Calculated properties

Formula, Symmetry, System, Method, Remark, Result
amorphous Ni50Ta50 with one added K atom, -, "relaxed from the largest voids, site-averaged", RPBE on r²SCAN geometries, the same calculation in r2SCAN missed its lab check; a learned potential made the glass; single hops understate the barrier to diffusion, minimum migration energy for one hop 1.30 eV
tetragonal BaO3Ti, #99, Ca at the Ti position (Ca_Ti), r²SCAN, the perfect host is probably unstable at 0 K, Bader charge of the Ca atom in charge state 0 1.55 e; Bader charge of the Ca atom in charge state -2 1.52 e
"dangling bond on a silicon atom with two Si and one O nearest neighbors, in the vicinity of the HfSiO4/Si(001) interface", -, "0.6 Å into the Si from interface 2, the lower (001) face of Si against HfSiO4, total charge 0, reaction: Si• + HF → Si-F + H", HISS, one path at one site in one model; an end point may not be fully relaxed; not checked against measurements, reaction energy ΔEr with non-interacting reactants and non-interacting products -0.16 eV
amorphous oxide of In and Ga in the atomic ratio 1:2, -, "O atom (neighbours Ga at 1.84 Å (which has 4 O), In at 2.08 Å (5 O), In at 2.27 Å (5 O)), no defects, quench #7, broadening = 1 eV, energy calibrated to expt. ZnO peak", r²SCAN with a full core hole, not checked against measurements; a learned potential made the glass, O K-edge absorption intensity at the top of peak 1 of 3 (as a cross section) 0.74 Mb; O K-edge XAS peak cross-section (peak 2 of 3) 0.90 Mb; O K-edge absorption cross section at the 3rd of 3 peaks 0.65 Mb
amorphous Ga2O3, -, "Ga atom (neighbours O at 1.93, 1.94, 1.95 and 2.09 Å; nearest metal Ga at 2.97 Å; 1.82 Å from the defect) with the most spin in its sphere at an O vacancy holding one H (charge 0; as H on metal; the missing O was bonded to 3 Ga; nearest metals Ga at 1.6 Å, Ga at 1.8 Å, Ga at 2.3 Å, Ga at 3.3 Å and Ga at 3.7 Å)", r²SCAN, not checked against measurements; a learned potential made the glass; this method's Ga and In couplings were 30 to 70% too small in two measured radicals; the isotropic part lacks core polarization; this form is never the stable one in HSE06, isotropic hyperfine parameter for ⁶⁹Ga 2925 MHz; ⁶⁹Ga principal hyperfine coupling (smallest in magnitude) 2865 MHz; intermediate-magnitude principal component of the gallium-69 hyperfine interaction 2867 MHz; principal ⁶⁹Ga HFCC (largest in magnitude) 3044 MHz
ceria (CeO2), #225, Ni at the Ce position (Ni_Ce), r²SCAN with HSE06 band edges, less sure for a partly filled d or f shell; r2SCAN misplaces the host's 4f levels; the host's gap may be too narrow; this method missed its lab check, (5+/3+) charge transition level above the VBM 0.76 eV; (5+/3+) charge transition level below the CBM 2.87 eV; (+/-) charge transition level above the VBM 1.44 eV; (+/-) charge transition level below the CBM 2.19 eV; (-/2-) charge transition level above the VBM 1.93 eV; (-/2-) charge transition level below the CBM 1.70 eV
S at the Σ3 [1-10] symmetric tilt grain boundary with (111) boundary plane in bcc W, -, "solute in interstitial positions, 5.75 per nm² of boundary area", r²SCAN + Landauer transport, this method missed its lab check on pure metals' clean boundaries; the solute changed the boundary's structure; the functionals differ widely on the added resistance; may not be converged, increase in resistance-area product over the clean boundary 0.31 fΩ m²; resistance–area product (RA) 1.78 fΩ m²; mean reflection coefficient for electrons 60.0 %; Landauer conductance per unit area 0.3376 ×10¹⁵ S/m²
MoO2Cl2* → MoOCl2* + O* on the Si-terminated tetragonal MoSi2(112) surface with 6.5 CH3/nm² preadsorbed, -, slab area 1.24 × 10⁻¹⁴ cm² per cell, r²SCAN+rVV10//rev-vdW-DF2, "the same calculation in rev-vdW-DF2 missed its lab check on clean surfaces' barriers; the surface itself rearranges; the layer rearranges into a higher form than its reference, and a lower one may exist; it may split as it lands; the layer has a lower arrangement that the search missed; may include a further rebuilding of the surface", activation energy from the adsorbed reactant 0.59 eV